Simulation summary

- Cr6C5 (space group C2/m): PBEsol ⟨dNN⟩ (Cr site, 5-fold coordination) 1.988 Å